{"compound": "adsorbate-free 2×1-reconstructed Si(001) surface in a 4-dimer simulation cell", "system": "neutral Sb atom on Si's site, surface supercell of 1.18 nm²", "method": "RPBE//r²SCAN+rVV10", "remark": "r2SCAN+rVV10 missed its lab check", "segregation energy from the ninth atomic layer to the top atomic layer (negative if favourable) [eV]": -1.63, "segregation energy from the ninth atomic layer to the second atomic layer (negative if favourable) [eV]": -0.61, "segregation energy from the ninth atomic layer to the third atomic layer (between the dimer rows) (negative if favourable) [eV]": -0.50, "segregation energy from the ninth atomic layer to the third atomic layer (under a dimer row) (negative if favourable) [eV]": -0.30, "segregation energy from the ninth atomic layer to the fourth atomic layer (between the dimer rows) (negative if favourable) [eV]": -0.45, "segregation energy from the ninth atomic layer to the fourth atomic layer (under a dimer row) (negative if favourable) [eV]": -0.37}
{"compound": "H/Si(100)-(2×1) (1 ML, one H per dimer atom)", "system": "Ga atom (in Cl3Ga; bonded to 3 Cl, and to Si of the surface) of reacted GaCl3 (inserted into a surface Si-Si bond), 0.85 nm⁻² coverage", "method": "PBEsol ΔSCF on r²SCAN+rVV10 geometries", "remark": "its lab check passed, but had no case like this; its calibration, in a metal, may not carry over; other products may be lower", "core-level Ga 2p3/2 binding energy (from the vacuum level of the adsorbate-free surface, calibrated to one measured line) [eV]": 1122.24}
{"compound": "m-ZrO2", "system": "Al at the Zr position (Al_Zr), defects of charge -1 at 1×10²⁰ cm⁻³, 300 K, single-mode relaxation time approximation, no scattering by free electrons or holes", "method": "HSE06 (partly with r²SCAN force constants) + T-matrix and Boltzmann transport", "remark": "the same calculation in r2SCAN missed its lab check on dopants that give free carriers; the defect's scattering is probably a little low; the host's anharmonic force constants fit less well than usual", "phonon frequency (below which 50% of the heat is carried) [THz]": 2.6, "phonon mean free path (below which 50% of the heat is carried) [nm]": 30}
{"compound": "single Ir atom adsorbed on Cu(110) at a biaxial strain of −1.5%", "method": "transition-state theory on r²SCAN+rVV10", "remark": "not checked against measurements; a lower route may have been missed; the adatom is metastable, as it's lower once it enters or rearranges the surface; the prefactor is assumed, and may be tenfold off", "rate per path of exchange with a surface atom (25 °C) [s⁻¹]": 2.1e+09, "rate per path of exchange with a surface atom (100 °C) [s⁻¹]": 9.6e+09, "rate per path of exchange with a surface atom (250 °C) [s⁻¹]": 5.4e+10, "rate per path of exchange with a surface atom (400 °C) [s⁻¹]": 1.4e+11}
{"compound": "MeSH adsorbed on amorphous Si3N4 with 4.3 NH2 and 4.3 NH per nm²", "system": "adsorbed without dissociation, 0.86/nm²", "method": "r²SCAN+rVV10", "remark": "one small patch, and a learned potential made the glass; the surface is metastable, as it has a lower form", "shortest hydrogen bond (S-H···N, from the adsorbate's H to the acceptor) [Å]": 1.99, "largest change in S-H bond length on adsorption [Å]": 0.030, "largest change in S-C bond length on adsorption [Å]": 0.003, "largest change in C-H bond length on adsorption [Å]": 0.002}
{"compound": "two MnP-type NiSi(010) electrodes joined by 7 F atoms per nm²", "system": "bottom-to-top order, close-packed directions parallel", "method": "r2SCAN meta-GGA", "remark": "this method missed its lab check; an idealized interface; a lower structure may exist", "work of separation (at the weakest cut) [J/m²]": 1.20}
{"compound": "amorphous HfO2 with 6.7 OH per nm²", "system": "reaction [C5H7O2]* + HfCp2Me2 → Me* + [C5H7O2]Hf(C5H5)2Me* (HfCp2Me2 = bis(cyclopentadienyl)dimethylhafnium) at a full inhibitor layer of acetylacetone (enol) (bound by Hacac + OH* → C5H7O2* + H2O; 3.3 per nm²), less one molecule per cell,, 1.19 nm² cell, gas at 10 Pa", "method": "transition-state theory on rev-vdW-DF2//r²SCAN+rVV10", "remark": "not checked against measurements; an unconfirmed saddle; one patch of a glass that a learned potential made; with estimated vibrations", "Arrhenius activation energy of the reaction from the adsorbed state (250 °C) [eV]": 1.49, "log10 of the rate constant of the reaction from the adsorbed state in s⁻¹ (250 °C)": -3.1, "log10 of the forward rate per site in s⁻¹, ignoring the reverse reaction (250 °C)": -12.7}
{"compound": "gaseous TaI5", "system": "name: tantalum pentaiodide", "method": "r²SCAN-D4//ωB97X-D3(BJ)", "remark": "not checked against measurements; probably a little low, as the bonds to iodine come out too short", "vertical electron affinity [eV]": 2.59, "anion vertical detachment energy [eV]": 2.78}
{"compound": "an isolated pair of neutral Sc and Ru atoms", "system": "lowest electronic state found, head-on collision, by centre-of-mass energy", "method": "scalar-relativistic Hartree-Fock", "remark": "not checked against measurements", "distance of closest approach (at 3000 eV) [Å]": 0.4003}
{"compound": "4H-SiC", "space_group": "P6_3mc", "system": "pair made of the H interstitial and As at the Si position (H_i–As_Si), 4H polytype, charge +1, spin 1/2, on the quasi-cubic site of Si, about Cs symmetry, nucleus: Si with 4 C at 1.87 to 1.88 Å and 1 H at 2.10 Å, 3.23 Å from the atom with the most spin, mean of 2 alike", "method": "PBEsol on HSE06 geometries", "remark": "this charge is never the stable one; the isotropic part lacks core polarization", "isotropic ²⁹Si hyperfine coupling a [MHz]": -34.0, "axial ²⁹Si hyperfine coupling b (A∥ = a + 2b) [MHz]": -1.14}
{"compound": "Cu substituting for Si at the Σ11 (113)[1-10] symmetric tilt grain boundary in fluorite CoSi2", "system": "1.07 solute atoms per nm²", "method": "RPBE", "remark": "not checked against measurements", "segregation energy from the same sort of site in bulk CoSi2 (negative if bound) (most stable site) [eV]": -1.06}
{"compound": "O vacancy in the vicinity of the a-InGaZnO4/a-SiO2 interface", "system": "a-InGaZnO4 side, 2.2 Å from interface 2, local coordination 1 Ga + 2 Zn, Fermi level at the valence band maximum of a-InGaZnO4, O2 molecule reference", "method": "r2SCAN meta-GGA", "remark": "one site in one model; the defect moves or rebonds away from this site; not converged with the cell's size; an unsure charge correction; a lower structure may be missing; not checked against measurements", "formation energy (charge +2) [eV]": 0.50}